When orthorhombic Li2Hg8In3 [Cmmm] is calculated with r2SCAN, the computed band gap is 0.00 eV.

We ran r2SCAN on hexagonal lanthanum oxyselenide [P6_3/mmc] and found that its computed band gap is 2.59 eV.

When monoclinic FeNiAs [Pm] is calculated with r2SCAN, the computed band gap is 0.00 eV.

We ran r2SCAN+U on monoclinic Ba2CeTaO6 [C2/m] and found that its computed band gap is 1.05 eV.

We ran r2SCAN on tetragonal BaSm2PdO5 [P4/mbm] (remark: 4f levels left out) and found that its computed band gap is 2.65 eV.

When orthorhombic LaBSe3 [Pna2_1] is calculated with r2SCAN, the computed band gap is 2.23 eV.

We ran r2SCAN on monoclinic AgMg2InS4 [Cm] and found that its computed band gap is 1.05 eV.

We ran r2SCAN on orthorhombic AlVMoO7 [Pnma] and found that its computed band gap is 2.61 eV.